DFT results

- C6H18Cl4P2Si (space group P21/c), pressurized to 0.5 GPa: TASK (remark: doubtful) conduction-band effective mass 2.49 m_0
- Br2 I1 In1 (space group P63/mmc): PBEsol (remark: doubtful: it relaxed to a cell whose proportions differ from the given one's by over 8%) conduction-band effective mass 0.54 m_0
- wurtzite AlN (space group P63mc), +3% shear strain between [1-100] and [11-20]: MS2 conduction-band effective mass 0.30 m_0
- Bi1 O3 Sr1 (space group P21/c), +1.5% equibiaxial strain in (010): r2SCAN conduction-band effective mass 0.38 m_0
- Ba2 Cd1 O2 S2 Zn1 (space group P3m1): TASK conduction-band effective mass 0.34 m_0
- ZrHfS3Se (space group Cm): r2SCAN+D3(BJ) (remark: doubtful) conduction-band effective mass 0.62 m_0
- ruthenium tetroxide (space group C2/c): HSE06+D3(BJ) conduction-band effective mass 2.20 m_0
- Au1 Cl1 S2 (space group C2221): PBEsol+D3 conduction-band effective mass 0.43 m_0
- Ag7Zr6F31 (space group R-3), +1% uniaxial strain along [11-20], other dimensions held: PBEsol conduction-band effective mass 0.68 m_0
- Al5 As2 Ga1 P4 (space group Cm), -1% equibiaxial strain in (001): LDA conduction-band effective mass 0.39 m_0
- Cl1 H1 O1 Sr1 (space group P63mc): mBEEF conduction-band effective mass 0.45 m_0
- Br1 Cs3 O4 S1 (space group P-43m): r2SCAN+rVV10 conduction-band effective mass 0.49 m_0
- K1 P6 Rb1 (space group I422): PBEsol (remark: doubtful) conduction-band effective mass 0.68 m_0
- rhombohedral tungsten disulfide, [1-100], [11-20] shear strain component = +1.5%: LDA (remark: doubtful) conduction-band effective mass 0.55 m_0
- N-Nb2O5 (space group C2/m), +1.5% biaxial strain in the (100) plane: r2SCAN+rVV10 conduction-band effective mass 0.67 m_0 [measured: unstrained Nb2O5 (phase not stated): electron mass = 3 m_e (density-of-states)]
- AgInSiSe4 (space group I-4): r2SCAN conduction-band effective mass 0.20 m_0
- Br14 C20 N4 (space group P-1), pressurized to 3 GPa: r2SCAN+D3(BJ) conduction-band effective mass 1.50 m_0
- Zn2MoO4 (space group C2/c): PBEsol (remark: doubtful) conduction-band effective mass 0.43 m_0
- orthorhombic germanium selenide, +1.5% strain along the [010] axis, no transverse cell relaxation: rev-vdW-DF2 conduction-band effective mass 0.24 m_0
- Al1 B2 N3 (space group Cm), pressurized to 4.5 GPa: r2SCAN+rVV10 conduction-band effective mass 0.82 m_0
- Ti2Pd2GaSb (space group Ama2), at 2.5 GPa: PBEsol (remark: doubtful) conduction-band effective mass 1.03 m_0
- Cd1 Ge1 Se4 Zn1 (space group I-4), -1.5% equibiaxial strain in (001): PBEsol+D3 conduction-band effective mass 0.12 m_0
- sodium hexafluoroaluminate (space group I4/mmm): LDA conduction-band effective mass 0.61 m_0
- In2Hf2O7 (space group C2/m), on the lattice of Ga2Hf2O7: r2SCAN+rVV10 conduction-band effective mass 0.40 m_0